* strontium iron hafnium oxide Sr2FeHfO6 (space group C2/m): r2SCAN+U states at the Fermi level per eV per atom of its element (Sr 4d) 0.001, states at the Fermi level per eV per atom of its element (Fe 3d) 0.079, states at the Fermi level per eV per atom of its element (Hf 5d) 0.011, states at the Fermi level per eV per atom of its element (O 2p) 0.041
* Sr-Mg-Cd compound SrMg2Cd4 (space group I4/mmm): r2SCAN states at the Fermi level per eV per atom of its element (Sr 4d) 0.42, states at the Fermi level per eV per atom of its element (Cd 4d) 0.004
* SnAsSe4 (space group C2/m): r2SCAN+rVV10 states at the Fermi level per eV per atom of its element (Sn 5s) 0.017, states at the Fermi level per eV per atom of its element (Sn 5p) 0.015, states at the Fermi level per eV per atom of its element (As 4s) 0.37, states at the Fermi level per eV per atom of its element (As 4p) 0.033, states at the Fermi level per eV per atom of its element (Se 4p) 0.47
* Ni-Pd-Cu compound NiPdCu4 (space group P4/mmm): r2SCAN states at the Fermi level per eV per atom of its element (Ni 3d) 0.72, states at the Fermi level per eV per atom of its element (Pd 4d) 0.22, states at the Fermi level per eV per atom of its element (Cu 3d) 0.11
* Sr-La-Ag compound Sr5LaAg6 (space group Immm): r2SCAN states at the Fermi level per eV per atom of its element (Sr 4d) 0.88, states at the Fermi level per eV per atom of its element (La 5d) 1.43, states at the Fermi level per eV per atom of its element (La 4f) 0.17, states at the Fermi level per eV per atom of its element (Ag 4d) 0.042
* Sc2AuGa3 (space group Pmm2): r2SCAN states at the Fermi level per eV per atom of its element (Sc 3d) 0.95, states at the Fermi level per eV per atom of its element (Au 5d) 0.099, states at the Fermi level per eV per atom of its element (Ga 4s) 0.029, states at the Fermi level per eV per atom of its element (Ga 4p) 0.24
* Mg-In compound MgIn4 (space group C2): r2SCAN states at the Fermi level per eV per atom of its element (In 5s) 0.13, states at the Fermi level per eV per atom of its element (In 5p) 0.37
* Ca2La3Ru (space group Immm): r2SCAN states at the Fermi level per eV per atom of its element (Ca 3d) 0.65, states at the Fermi level per eV per atom of its element (La 5d) 1.22, states at the Fermi level per eV per atom of its element (La 4f) 0.10, states at the Fermi level per eV per atom of its element (Ru 4d) 0.24
* zirconium aluminum nitride Zr3Al2N (space group P4_132): r2SCAN states at the Fermi level per eV per atom of its element (Zr 4d) 0.72, states at the Fermi level per eV per atom of its element (Al 3p) 0.14, states at the Fermi level per eV per atom of its element (N 2p) 0.082
* Ca2AuSn (space group P4/mmm): r2SCAN states at the Fermi level per eV per atom of its element (Ca 3d) 0.37, states at the Fermi level per eV per atom of its element (Au 5d) 0.035, states at the Fermi level per eV per atom of its element (Sn 5s) 0.045, states at the Fermi level per eV per atom of its element (Sn 5p) 0.40
* Nb-Pt compound Nb2Pt3 (space group Immm): r2SCAN states at the Fermi level per eV per atom of its element (Nb 4d) 0.84, states at the Fermi level per eV per atom of its element (Pt 5d) 0.27
* calcium nickel silicide Ca2Ni3Si2 (space group Pmma): r2SCAN states at the Fermi level per eV per atom of its element (Ca 3d) 0.30, states at the Fermi level per eV per atom of its element (Ni 3d) 0.64, states at the Fermi level per eV per atom of its element (Si 3p) 0.50
* Y2Rh6SiB (space group Fm-3m): r2SCAN states at the Fermi level per eV per atom of its element (Y 4d) 0.043, states at the Fermi level per eV per atom of its element (Rh 4d) 1.14, states at the Fermi level per eV per atom of its element (Si 3p) 0.016, states at the Fermi level per eV per atom of its element (B 2p) 0.018
* VS3 (space group P21/m): r2SCAN+rVV10 states at the Fermi level per eV per atom of its element (V 3d) 0.67, states at the Fermi level per eV per atom of its element (S 3p) 0.11
* Mg-Pt-Au compound Mg2Pt3Au3 (space group Pmmm): r2SCAN states at the Fermi level per eV per atom of its element (Pt 5d) 0.34, states at the Fermi level per eV per atom of its element (Au 5d) 0.071
* Sr-Ag-Zn compound SrAg5Zn7 (space group Imm2): r2SCAN states at the Fermi level per eV per atom of its element (Sr 4d) 0.95, states at the Fermi level per eV per atom of its element (Ag 4d) 0.048, states at the Fermi level per eV per atom of its element (Zn 3d) 0.006
* Sc5TiAs6 (space group C2/m): r2SCAN states at the Fermi level per eV per atom of its element (Sc 3d) 0.25, states at the Fermi level per eV per atom of its element (Ti 3d) 1.05, states at the Fermi level per eV per atom of its element (As 4s) 0.002, states at the Fermi level per eV per atom of its element (As 4p) 0.077
* Mg-Pd-Au compound Mg6Pd2Au (space group P4_2/mnm): r2SCAN states at the Fermi level per eV per atom of its element (Pd 4d) 0.11, states at the Fermi level per eV per atom of its element (Au 5d) 0.038
* Sc4GeCSb (space group Cmcm): r2SCAN states at the Fermi level per eV per atom of its element (Sc 3d) 1.08, states at the Fermi level per eV per atom of its element (Ge 4s) 0.008, states at the Fermi level per eV per atom of its element (Ge 4p) 0.090, states at the Fermi level per eV per atom of its element (C 2p) 0.049, states at the Fermi level per eV per atom of its element (Sb 5s) 0.007, states at the Fermi level per eV per atom of its element (Sb 5p) 0.048
* Mg-Cu-Ag compound Mg4CuAg3 (space group P4/mmm): r2SCAN states at the Fermi level per eV per atom of its element (Cu 3d) 0.057, states at the Fermi level per eV per atom of its element (Ag 4d) 0.027
* AgF (space group P21/m): r2SCAN states at the Fermi level per eV per atom of its element (Ag 4d) 0.044, states at the Fermi level per eV per atom of its element (F 2p) 0.021
* Cu3Se2Br (space group Cc): r2SCAN states at the Fermi level per eV per atom of its element (Cu 3d) 0.54, states at the Fermi level per eV per atom of its element (Se 4p) 0.95, states at the Fermi level per eV per atom of its element (Br 4p) 0.23
* Mg-Zn-In compound Mg8Zn2In (space group C2/m): r2SCAN states at the Fermi level per eV per atom of its element (Zn 3d) 0.005, states at the Fermi level per eV per atom of its element (In 5s) 0.074, states at the Fermi level per eV per atom of its element (In 5p) 0.54
* nickel platinum antimonide Ni9Pt2Sb (space group P4/mmm): r2SCAN states at the Fermi level per eV per atom of its element (Ni 3d) 1.27, states at the Fermi level per eV per atom of its element (Pt 5d) 0.49, states at the Fermi level per eV per atom of its element (Sb 5s) 0.053, states at the Fermi level per eV per atom of its element (Sb 5p) 0.27